| crystal | space group | case | functional | remark | E_form [eV/atom] | observed |
|---|---|---|---|---|---|---|
| HfZr3Al12 | Amm2 | - | MACE-MPA-0 (machine-learned potential) | - | -0.45 | - |
| Al1 As2 Sc1 | R-3m | - | rSCAN | doubtful: it includes the strain energy of another functional's geometry | -0.86 | - |
| S3 Sb4 Te3 | Cm | - | SevenNet-l3i5 (machine-learned potential) | - | -0.17 | - |
| S2 Se4 Zr3 | - | ultrathin sheet | PBEsol | - | -1.40 | - |
| NaCd2Ga | F-43m | - | PBE | - | -0.04 | - |
| rutile vanadium(IV) oxide | - | - | LDA | doubtful: it includes the strain energy of another functional's geometry | -2.84 | formation enthalpy = -713 kJ/mol (tetragonal) |
| hafnium zirconate (HfZrO4) | P2_1/m | - | PBE | doubtful: it includes the strain energy of another functional's geometry | -3.48 | - |
| Mo1 S2 Te2 W1 | Pm | ultrathin sheet, 1-layer slab | optB86b-vdW | doubtful: it includes the strain energy of another functional's geometry | -0.42 | - |
| NbWSe4 | Cm | - | PBE+D3(BJ) | - | -0.70 | - |
| Bi1 In1 Ni6 Sb1 Sn1 | Pmm2 | - | PBE | - | 0.09 | - |
| Ga2 N1 P1 | R3m | - | PBE+D3(BJ) | doubtful: it includes the strain energy of another functional's geometry | -0.23 | - |
| ruthenium diboride (RuB2) | Pmmn | - | PBEsol | - | -0.32 | - |
| Al1 Ga4 N8 Sc1 Y2 | P3m1 | - | PET-MAD-S 1.6 (machine-learned potential) | - | -1.06 | - |
| Hf1 S8 V2 Zr1 | C2/m | - | PET-OMat-S (machine-learned potential) | doubtful: it includes the strain energy of another functional's geometry | -1.12 | - |
| Cl2 Cs1 Na1 | R-3m | - | PBEsol+D3(BJ) | doubtful: it includes the strain energy of another functional's geometry | -1.99 | - |
| Ga4 In1 P5 | I-4 | - | PBEsol | - | -0.36 | - |
| Al3 Th1 | P6_3/mmc | - | PBEsol | - | -0.39 | formation enthalpy = -0.289 eV/atom (298 K) |
| Al3 As2 P1 | Cmc2_1 | - | r2SCAN+D3(BJ)-ATM | - | -0.64 | - |
| H1 In1 O2 | Pmn2_1 | - | PBE+D4 | doubtful: it includes the strain energy of another functional's geometry | -1.48 | - |
| Zr4TeS3Se4 | - | sheet | PET-MAD-S 1.6 (machine-learned potential) | - | -1.59 | - |
| Fe2 Ni1 | I4/mmm | - | PBEsol | - | 0.00 | - |
| Ge2 O8 Si1 Sn1 | Pm | - | LDA | doubtful: it includes the strain energy of another functional's geometry | -2.23 | - |
| HfZr2TiN4 | P4/mmm | - | PW91 | - | -1.96 | - |
| Sn1 Ta1 Te4 | P2/m | ultrathin sheet, 1-layer slab | PBEsol | doubtful: it includes the strain energy of another functional's geometry | -0.17 | - |